* Cu3AsS4 [P-43m, No. 215]: LDA (remark: doubtful: the average over energy may be far from the value at the Fermi level itself, and can even change the other way) electronic density of states near the Fermi level (within about 0.4 eV) 0.366 states/eV per atom
* Ca3Sn5 [Cmcm]: HSE06 ΔEf -0.50 eV atom⁻¹
* RbK2Nb3O9 [P3m1, No. 156]: CAM-B3LYP calculated E_gap 7.14 eV
* InSbCl6 [P312, No. 149], neutral O_i center, periodic cell with 24 atoms: r2SCAN+D3(BJ) maximum host-atom displacement 0.841 angstrom
* PbAt2 [P63mc], sheet, 4 layers: r2SCAN+rVV10 conduction band minimum below the vacuum level 3.87 eV
* HfSn3S4Se4 [Cm, No. 8]: MACE-MPA-0+D3(BJ) (machine-learned potential) lowest zone-center optical phonon frequency (negative if imaginary) 54.38 cm-1
* Sc2MnNi2 [C2/m], Pt substituting for Ni, 1 in 12: HSE06 (remark: doubtful: it includes the strain energy of another functional's geometry) energy of substitution -1.90 eV
* Sc4Ni2ZnGa [R-3m, No. 166]: r²SCAN electronic density of states near the Fermi level (within about 0.2 eV) 0.623 states/eV per atom
* LaIrAl3(1 0 0) [I4mm, No. 107], 8.6 Å thick: r²SCAN (remark: doubtful) electronic density of states near the Fermi level (within about 0.2 eV) 0.590 states/eV per atom
* ScCoC2(1 0 0) [P4/nmm, No. 129], 5.0 Å thick: HISS (remark: doubtful: it includes the strain energy of another functional's geometry) γ_surf 2.55 J/m²
* Mg4Y5Ag [P4/mmm, No. 123], neutral V_Y center (site 2 of 3), vs. pure elements, 40 atoms/cell: r2SCAN+D3(BJ)-ATM formation energy E_f 1.98 eV
* SrGeN2 [P2_1/c, No. 14]: GGA-PBEsol GH 30.36 GPa, E_VRH 82.41 GPa, Poisson's ratio νH in the Hill approximation 0.357, polycrystalline longitudinal sound velocity 5.126 km/s, isotropic aggregate VS 2.416 km/s
* NaSr3PbB3N6 [R-3m, No. 166]: WC (remark: doubtful: it includes the strain energy of another functional's geometry) enthalpy of mixing ΔH_mix from the Im-3m end members NaSr4B3N6 and NaPb4B3N6 -9.755 meV per atom
* stannite silver zinc tin sulfide, Se_Ag center, sublattice concentration 1/10: r²SCAN lattice parameter a 5.506 angstrom, unit-cell edge length c 12.30 angstrom, average nearest-neighbor distance at the 4-coordinate dopant site 2.727 angstrom, change in average atomic volume 1.688 %
* Ta2W2MoS10 [Cm, No. 8], two-dimensional structure, 2 monolayers: HSE06+D3(BJ) (remark: doubtful) calculated minimum vertical band gap 0.404 eV
* LaAgPb [P63mc], (11-20) surface, 7.3 Å film: SOGGA work function 3.75 eV